DFT results

Calculations on Bi3FeMo2O12 (space group C2/c, No. 15) with r²SCAN+U yield an electron DOS effective mass of 6.4 m0, an effective conduction band density of states (300 K) of 4e+20 cm^-3, an energy offset of the next same-spin conduction band of 0.00 eV, a hole effective mass of 5.2 m0, a m*_DOS,h of 6.1 m0 and an effective valence band density of states (300 K) of 3.8e+20 cm^-3.

Calculations on LiTbTe2 (space group P-3m1) with r²SCAN+rVV10 yield an electron DOS effective mass of 1.4 m0, an effective conduction band density of states (300 K) of 4e+19 cm^-3, a gap to the next-higher conduction band of 2.48 eV, a hole effective mass of 0.43 m0, a m*_DOS,h of 1.3 m0 and an effective valence band density of states (300 K) of 3.8e+19 cm^-3.

Calculations on MgNbO6V (space group P42nm, No. 102) with r²SCAN yield an electron DOS effective mass of 5.7 m0, an effective conduction band density of states (300 K) of 3.4e+20 cm^-3, a gap to the next-higher conduction band of 0.25 eV, a hole effective mass of 2.1 m0, a m*_DOS,h of 2.3 m0 and an effective valence band density of states (300 K) of 8.5e+19 cm^-3.

With r²SCAN+rVV10, we obtain for FI5PaRb2 (space group I4mm, No. 107) an electron DOS effective mass of 12 m0, an effective conduction band density of states (300 K) of 9.8e+20 cm^-3, an energy offset of the next same-spin conduction band of 0.00 eV, a m*_DOS,h of 20 m0, an effective valence band density of states (300 K) of 2.3e+21 cm^-3 and a spacing between the uppermost valence band and the next one of like spin of 1.48 eV.

Calculations on Cs3LaU2O9 (space group P-3m1) with r²SCAN yield an electron DOS effective mass of 32 m0, an effective conduction band density of states (300 K) of 4.6e+21 cm^-3, a gap to the next-higher conduction band of 0.00 eV, a hole effective mass of 1.2 m0, a m*_DOS,h of 2.3 m0 and an effective valence band density of states (300 K) of 8.6e+19 cm^-3.

With r²SCAN, we obtain for ordered Sc0.125Ga0.875N (space group Cm, No. 8) an electron DOS effective mass of 0.21 m0, an effective conduction band density of states (300 K) of 2.4e+18 cm^-3, a gap to the next-higher conduction band of 1.94 eV, a hole effective mass of 1.8 m0, a m*_DOS,h of 2.8 m0 and an effective valence band density of states (300 K) of 1.2e+20 cm^-3.

Calculations on B7Fe3O14 (space group Cc, No. 9) with r²SCAN+U yield an electron DOS effective mass of 22 m0, an effective conduction band density of states (300 K) of 2.7e+21 cm^-3, an energy offset of the next same-spin conduction band of 0.00 eV, a separation between the spin-up and spin-down conduction band minima of 2.34 eV, a m*_DOS,h of 20 m0 and an effective valence band density of states (300 K) of 2.3e+21 cm^-3.

Calculations on FeIn2K3O6 (space group C2/m, No. 12) with r²SCAN+U yield an electron DOS effective mass of 1.5 m0, an effective conduction band density of states (300 K) of 4.7e+19 cm^-3, an energy offset of the next same-spin conduction band of 0.18 eV, a hole effective mass of 5.7 m0, a m*_DOS,h of 7.0 m0 and an effective valence band density of states (300 K) of 4.6e+20 cm^-3.

Calculations on H3MgRb (space group R-3m, No. 166) with r²SCAN yield an electron DOS effective mass of 0.41 m0, an effective conduction band density of states (300 K) of 6.7e+18 cm^-3, a gap to the next-higher conduction band of 1.31 eV, a hole effective mass of 1.1 m0, a m*_DOS,h of 2.6 m0 and an effective valence band density of states (300 K) of 1.1e+20 cm^-3.

Calculations on Ca3La4O9 (space group R3, No. 146) with r²SCAN yield an electron DOS effective mass of 0.71 m0, an effective conduction band density of states (300 K) of 1.5e+19 cm^-3, a gap to the next-higher conduction band of 0.71 eV, a hole effective mass of 3.8 m0, a m*_DOS,h of 4.5 m0 and an effective valence band density of states (300 K) of 2.4e+20 cm^-3.

Calculations on Se6Sm2Tl3Tm (space group C2/m, No. 12) with r²SCAN+rVV10 yield an electron DOS effective mass of 3.7 m0, an effective conduction band density of states (300 K) of 1.8e+20 cm^-3, a gap to the next-higher conduction band of 0.17 eV, a hole effective mass of 0.28 m0, a m*_DOS,h of 0.30 m0 and an effective valence band density of states (300 K) of 4.1e+18 cm^-3.

With r²SCAN, we obtain for Ag2MgSnS4 (space group P-42m) an electron DOS effective mass of 0.22 m0, an effective conduction band density of states (300 K) of 2.6e+18 cm^-3, a gap to the next-higher conduction band of 1.92 eV, a hole effective mass of 1.2 m0, a m*_DOS,h of 2.3 m0 and an effective valence band density of states (300 K) of 8.7e+19 cm^-3.